formula, space group, case, experiment, functional, result
Ti-Pt-Zn compound Ti₄PtZn, #12, -, -, DFT (LDA), "theoretical density 8.313 g/cc; ⟨d_NN⟩ 2.671 Å; lattice parameter a 10.12 Å; unit-cell edge length b 3.091 Å; lattice parameter c 6.041 Å; ∠(a, c) of the conventional cell 107.2 °"
AlN, F-43m, -, "a = 4.38 Å (zincblende); AlN (wurtzite, P63mc): density = 3.26 g/cm³ (300 K)", DFT-PBE, theoretical density 3.190 g/cc; ⟨d_NN⟩ 1.906 Å; lattice parameter a 4.403 Å; mean Al-site bond distance (CN = 4) 1.906 Å
MgHfAs2, I-42d, -, -, DFT-PBE, theoretical density 5.237 g/cc; ⟨d_NN⟩ 2.610 Å; lattice parameter a 6.106 Å; lattice parameter c 12.00 Å; mean Hf-site bond distance (CN = 4) 2.592 Å
tantalum molybdenum carbide TaMo₃C₄, #221, -, -, DFT-PBE, theoretical density 10.09 g/cc; ⟨d_NN⟩ 2.199 Å; lattice parameter a 4.398 Å; mean Mo-site bond distance (CN = 6) 2.199 Å
HgS, P63mc, -, HgS (phase not stated): density = 8.1 g/cm³ (given as specific gravity), DFT-r2SCAN, theoretical density 7.379 g/cc; ⟨d_NN⟩ 2.571 Å; lattice parameter a 4.199 Å; lattice parameter c 27.43 Å; mean Hg-site bond distance (CN = 4) 2.571 Å
potassium niobium chloride KNbCl₆, #119, -, -, PBE+D3(BJ), theoretical density 2.424 g/cc; ⟨d_NN⟩ 2.504 Å; lattice parameter a 6.945 Å; lattice parameter c 9.790 Å; shortest interatomic distance involving Nb 2.366 Å
ZnHgTe2, P-4m2, -, -, DFT-PBEsol, theoretical density 6.940 g/cc; ⟨d_NN⟩ 2.688 Å; lattice parameter a 4.439 Å; lattice parameter c 6.330 Å; mean Zn-site bond distance (CN = 4) 2.648 Å
L12-ordered CoNi₃, -, -, -, DFT-PBEsol, theoretical density 9.401 g/cc; ⟨d_NN⟩ 2.448 Å; lattice parameter a 3.463 Å; shortest interatomic distance involving Ni 2.448 Å
calcium zirconium oxide CaZrO₃, #140, -, "CaZrO3 (perovskite type, Pnma): density = 4.621 g/cm³ (X-ray cell volume)", DFT-PBE, theoretical density 4.426 g/cc; ⟨d_NN⟩ 2.171 Å; lattice parameter a 5.701 Å; lattice parameter c 8.280 Å; shortest interatomic distance involving Zr 2.070 Å
W2MoN3, Imm2, Imm2 order with 42% unlike pairs, -, DFT-r2SCAN, theoretical density 13.70 g/cc; ⟨d_NN⟩ 2.165 Å; lattice parameter a 2.858 Å; unit-cell edge length b 17.29 Å; lattice parameter c 4.963 Å
ZrCoGe₂Si₂, #5, -, -, DFT-PBEsol, "theoretical density 6.489 g/cc; ⟨d_NN⟩ 2.578 Å; lattice parameter a 4.894 Å; unit-cell edge length b 8.242 Å; lattice parameter c 5.044 Å; ∠(a, c) of the conventional cell 117.8 °"
BeSc₂P₂Te, #187, -, -, DFT-PBE, theoretical density 3.289 g/cc; ⟨d_NN⟩ 2.373 Å; lattice parameter a 4.081 Å; lattice parameter c 10.10 Å; mean Te-site bond distance (CN = 6) 3.068 Å